Simulation summary

When the recoil ejection of Mo from the surface of (100)-oriented molybdenum with 2.5 × 10¹⁴ fluorine atoms/cm² added to its bare surface (single MD trajectory, 7.291 eV outward normal recoil of Mo (9 Mo-Mo, 1 Mo-F surface bonds, depth 1.70 Å below the top atom), cell area 0.79 nm², 0 K) is calculated with r2SCAN molecular dynamics, the force on Mo at 172.43 fs (positive back toward the surface) is 0.54 eV/Å and the force on Mo at 224.73 fs (positive back toward the surface) is 0.31 eV/Å.
When the recoil ejection of Mo from the surface of single layer of MoS₂, modified by S→O substitution at 2.9 per nm² (Mo kicked along the outward surface normal with 19.8 eV, bonded by 4 Mo-S and 2 Mo-O bonds, 1.66 Å beneath the topmost atom, 1.40 nm² supercell, T = 0 K, single trajectory) is calculated with r2SCAN molecular dynamics, the force on Mo at 81.66 fs (positive back toward the surface) is 4.41 eV/Å, the force on Mo at 105.66 fs (positive back toward the surface) is 1.80 eV/Å, the force on Mo at 133.37 fs (positive back toward the surface) is 0.93 eV/Å, the force on Mo at 165.19 fs (positive back toward the surface) is 0.48 eV/Å and the force on Mo at 204.19 fs (positive back toward the surface) is 0.33 eV/Å.